gas-phase dissociation InMe2(SH)⁻ → InMe(SH)⁻ + CH3 / ωB97M-V//ωB97X-D3(BJ) (remark: not checked against measurements) / D(0 K): 1.41 eV
gas-phase dissociation SiF3(dmp)⁺ (rearranged) → SiF2(dmp) + F⁺, dmp: 3-dimethylaminopropyl / ωB97M-V//ωB97X-D3(BJ) (remark: not checked against measurements) / D(0 K): 16.43 eV
gas-phase dissociation GaH2(OMe)⁺ → GaH2⁺ + OCH3 / ωB97M-V//ωB97X-D3(BJ) (remark: not checked against measurements) / D(0 K): 1.55 eV
removal of one neutral bromine atom from ZrOBr⁺ in vacuum to leave ZrO⁺ / ωB97M-V//ωB97X-D3(BJ) (remark: not checked against measurements) / D(0 K): 3.66 eV
gas-phase dissociation SnMe2(OMe)2⁺ → SnMe(OMe)2 + CH3⁺ / ωB97M-V//ωB97X-D3(BJ) (remark: not checked against measurements) / D(0 K): 3.95 eV
splitting of a free, rearranged Co(O)H2⁺ ion into neutral CoH2 and a singly charged oxygen cation / ωB97M-V//ωB97X-D3(BJ) (remark: not checked against measurements; unsure, as CCSD(T) disagrees; the double hybrid and the other functionals disagree) / D(0 K): 12.42 eV
removal of one neutral chlorine atom from MoF3Cl2⁺ in vacuum to leave MoF3Cl⁺ / ωB97M-V//ωB97X-D3(BJ) (remark: not checked against measurements) / D(0 K): 1.98 eV
dissociation of gaseous Si(NCO)4⁻ into Si(NCO)3⁻ and NCO / ωB97M-V//ωB97X-D3(BJ) (remark: not checked against measurements) / D(0 K): 2.93 eV
gas-phase dissociation ZnH(OEt)⁺ → ZnH + OEt⁺ (rearranged) / ωB97M-V//ωB97X-D3(BJ) (remark: not checked against measurements) / D(0 K): 0.84 eV
gas-phase dissociation TeMe(SiH3)⁻ (in loosely held pieces) → TeMe + SiH3⁻ / ωB97M-V//ωB97X-D3(BJ) (remark: not checked against measurements) / D(0 K): 1.35 eV
formation of the H⁺ fragment ion from gaseous H2CS⁺ by neutral loss of HCS / ωB97M-V//ωB97X-D3(BJ) (remark: not checked against measurements) / D(0 K): 8.11 eV
gas-phase dissociation NMe2Pr⁺ → CH2NMe2⁺ + C2H5, parent molecule: N,N-dimethylpropylamine / ωB97M-V//ωB97X-D3(BJ) (remark: not checked against measurements) / D(0 K): 1.31 eV